DFT results

formula, symmetry, case, method, vacuum work function [eV]
orthorhombic ordered Hf1.5Zr0.5Co (110), #26, 11.4 Å slab, DFT (PBEsol), 3.45